Relaxed structures from a DFT study of the gas-phase ligand exchange Ta(N(CH3)2)5 + SiH2Cl2 → Ta(N(CH3)2)4Cl + SiH2ClN(CH3)2

They can include metastable forms and fragments. Learned potentials proposed many of the starting structures.

A free molecule (8 C, 1 Cl, 24 H, 4 N and 1 Ta atoms, singlet), relaxed in ωB97X-D3(BJ):
38
pbc="F F F"
Ta -0.471 -0.271 0.014
C -1.541 1.639 2.112
H -1.551 2.285 1.22
H -1.006 2.182 2.915
H -2.588 1.494 2.435
N -0.909 0.375 1.812
C -0.828 -0.548 2.925
H -0.323 -1.478 2.617
H -0.261 -0.114 3.77
H -1.837 -0.83 3.278
C 1.844 -2.15 0.493
H 1.74 -2.977 1.222
H 2.143 -1.247 1.043
H 2.668 -2.419 -0.195
N 0.605 -1.93 -0.233
C 0.205 -3.112 -0.977
H -0.052 -3.948 -0.3
H -0.68 -2.913 -1.594
H 1.026 -3.444 -1.641
C -1.124 2.071 -1.816
H -2.149 2.485 -1.858
H -0.581 2.569 -1.001
H -0.619 2.328 -2.766
N -1.145 0.635 -1.61
C -1.782 -0.072 -2.709
H -1.696 -1.159 -2.583
H -1.311 0.204 -3.671
H -2.86 0.165 -2.766
C 1.987 0.967 -1.165
H 1.492 0.457 -2.002
H 2.178 2.016 -1.466
H 2.97 0.483 -1.006
N 1.17 0.903 0.037
C 1.809 1.611 1.126
H 2.813 1.194 1.345
H 1.205 1.539 2.039
H 1.955 2.682 0.882
Cl -2.493 -1.671 0.073

An intermediate (10 C, 2 Cl, 32 H, 5 N, 1 Si and 1 Ta atoms, singlet), relaxed in ωB97X-D3(BJ):
51
pbc="F F F"
Ta -0.023 -0.141 0.205
C -1.366 -2.762 1.16
H -0.863 -3.746 1.108
H -1.896 -2.602 0.215
H -2.114 -2.819 1.973
N -0.419 -1.689 1.425
C 0.308 -1.996 2.649
H -0.383 -2.106 3.507
H 0.857 -2.95 2.544
H 1.036 -1.213 2.883
C -0.352 1.217 2.815
H -0.357 2.296 3.059
H -1.353 0.938 2.463
H -0.171 0.666 3.757
N 0.677 0.908 1.822
C 1.97 1.223 2.399
H 2.103 2.314 2.529
H 2.795 0.845 1.785
H 2.075 0.768 3.404
C -1.267 -1.1 -2.496
H -1.77 -0.133 -2.387
H -0.691 -1.092 -3.441
H -2.045 -1.881 -2.599
N -0.417 -1.388 -1.351
C 0.167 -2.715 -1.518
H 0.731 -3.012 -0.627
H 0.857 -2.742 -2.38
H -0.624 -3.467 -1.697
C -1.797 2.312 0.135
H -2.246 2.771 -0.765
H -0.801 2.747 0.289
H -2.423 2.593 1.002
N -1.714 0.868 0.002
C -3.029 0.255 -0.054
H -2.949 -0.827 -0.218
H -3.633 0.682 -0.876
H -3.582 0.418 0.89
C 0.462 1.814 -2.338
H -0.141 2.652 -1.96
H -0.2 1.095 -2.825
H 1.152 2.216 -3.103
N 1.222 1.181 -1.247
C 2.009 2.247 -0.602
H 1.368 2.903 0.006
H 2.521 2.857 -1.366
H 2.777 1.82 0.049
Cl 3.761 -1.689 -2.715
Si 2.434 -0.09 -2.063
H 1.431 -0.44 -3.082
H 3.437 0.967 -2.328
Cl 2.473 -0.972 -0.037
